First-principles data

r²SCAN ΔSCF run on TiN(111)/m-HfO₂(001)/TiN(111) stack, O atom (bonded to 3 Hf at 1.99 to 2.11 Å; 3.3 Å into the monoclinic HfO2(001) from the electrode's outer plane) in a stack (remark: atoms' shifts narrowly missed their lab check; one small model of the interface; the oxide's binding energies are probably too high) finished: O 1s CEBE (zero at EF, scale calibrated to one measured line) = 531.33 eV
r²SCAN+rVV10 on rescaled rev-vdW-DF2 geometries run on Hf_Co defect 3.0 Å beneath the Co/Si-terminated (100) surface of CoSi (remark: the same calculation in rev-vdW-DF2 missed its lab check on pure metals; the slab may have a lower magnetic state; the clean slab may be magnetic) finished: E_f(Hf_Co) vs. solid Hf and FM bulk Co = 1.65 eV
RPBE//r²SCAN+rVV10 run on initially clean β-Si₃N₄(10-10) with 3.0 Cl/nm² adsorbed, reaction HCl(g) → Cl(surface) + 1/2 H2(g), periodic surface cell, 1.32 nm² in area (remark: not checked against measurements; a rebuilt layer, which a real surface needn't reach) finished: mean energy change of the reaction on going from zero to this coverage = -1.95 eV
ωB97M-V//r²SCAN+rVV10 with a CCSD(T) cluster correction run on α-cristobalite SiO2(101) with 4.9 single silanols per nm², reaction O-H* + SiMe3Cl + NH3 → O-SiMe3* + NH3·HCl (first ligand exchange), 1.63 nm² cell (remark: not checked against measurements) finished: coadsorption energy Eco-ads of both molecules before they react, negative if bound = -1.19 eV, energy change from separated reactants to products still adsorbed on the surface = -1.59 eV
DFT (r2SCAN) run on wurtzite AlN (space group P63mc), Cl on N's site (remark: this charge state isn't settled; may be far off, from a poor partition) finished: Bader charge of the Cl atom in charge state +2 = -0.99 e, Bader charge of the Cl atom in charge state 0 = -1.16 e, Bader charge of the Cl atom in charge state -1 = -1.19 e
DFT (r2SCAN) run on InP (space group F-43m), Lomer edge dislocation, Burgers vector 1/2⟨110⟩, line along ⟨110⟩, glide plane (001), core structure: 5/7 ring, dipole array with cores 21 Å apart (remark: not checked against measurements; the crystal between the cell's cores is strongly sheared) finished: minimum bond angle at the P core = 92 °, maximum bond angle at the P core = 129 °, min. ΔV_Voronoi/V_bulk, P core = -10.0 %, max. ΔV/V_bulk of the atomic Voronoi cells at the P core = 14.6 %
r²SCAN+rVV10 run on (Al,Sc):HfO₂, tetragonal P42/nmc, 6.25% Al plus 6.25% Sc cation-site substitution with compensating vacancies on 3.12% of O sites, fully relaxed, single Hf₂₈Al₂Sc₂O₆₂ SQS (remark: this method missed its lab check; the tetragonal cell is distorted, and is tetragonal only on average) finished: relative energy with respect to the ferroelectric Pca2_1 phase = -21.9 meV per formula unit
rev-vdW-DF2 run on the reaction Ru(acac)2* + H* → Ru(acac)* + Hacac* on Ru(10-11), Hacac: acetylacetone (enol), acac: acetylacetonate (remark: this method puts whole depositions too far uphill; close to its periodic image, so may depend on the cell's size) finished: ΔrE for separately adsorbed species = 0.21 eV
CCSD(T)//ωB97X-D3(BJ) run on bond scission in a free LaCl₂(NCO) molecule to form LaCl₂ and NCO (remark: not checked against measurements) finished: bond strength (BDE, 0 K) = 5.27 eV
r²SCAN-D4/SMD//B3LYP-D4 run on the aqueous cleavage of the Si-Si bond of Si(OH)3-SiH3 (a cluster model of silicon) by HF2⁻, 2 further explicit waters, etchant at 1 mol/L, associative path (remark: this method missed its lab check) finished: complexation free energy at 25 °C (reactant complex minus separated reactants) = 0.0 kJ mol⁻¹, ΔG‡(TS1) vs. separated reactants (Si–F formation, 25 °C) = 45.2 kJ mol⁻¹, ΔG(INT) vs. separated reactants (adduct, 25 °C) = 23.9 kJ mol⁻¹, ΔG(TS2) vs. separated reactants (Si-Si breaks, H transfer, 25 °C) = 52.3 kJ mol⁻¹, Gibbs free energy of the product complex relative to the separated reactants at 25 °C = -113.0 kJ mol⁻¹
ωB97X-D3(BJ) run on gaseous HfFCl2⁻, singlet, anion of: dichlorofluorohafnium finished: harmonic vibrational frequency of mode 1 of 6 (ascending order) = 53 cm⁻¹, harmonic vibrational frequency of mode 2 of 6 (ascending order) = 79 cm⁻¹, harmonic vibrational frequency of mode 3 of 6 (ascending order) = 108 cm⁻¹, harmonic vibrational frequency of mode 4 of 6 (ascending order) = 317 cm⁻¹, harmonic vibrational frequency of mode 5 of 6 (ascending order) = 327 cm⁻¹, harmonic vibrational frequency of mode 6 of 6 (ascending order) = 589 cm⁻¹
r²SCAN with HSE06 band edges run on GaAl₇N₈ (space group Cm), molybdenum interstitial defect (Moᵢ), ordered phase of the alloy (remark: a lower state may be missing; an unsure finite-size correction; such peaks were too low in GaN) finished: peak emission energy Eem for hole capture at charge +1 (if radiative) = 2.12 eV